Computed values

With rev-vdW-DF2, we obtain for the band of the symmetric C-H stretch of CH3 bonded to N (4 modes per cell) at the reacting site after the step Hf-O-H* + SiH(NMe2)3 → Hf-O-SiH(NMe2)2* + HNMe2 (earlier: HfCl4 binds at O-H and loses Cl as HCl, then H2O replaces the grafted group's Cl with OH, releasing HCl (three times)) on α-cristobalite SiO2(101) with 4.9 single silanols per nm² (1.6 nm² cell) (remark: the product may have lower forms) an average interatomic distance in the bonds that stretch of 1.107 Å.